ZrRh in Pm-3m, (111) surface | r2SCAN+rVV10 | surface energy per unit area 2.0 J m⁻²
Al3 Cu5 In2 O10 in C2/m, monoclinic | hybrid DFT (HSE06) | calculated minimum direct band gap 2.68 eV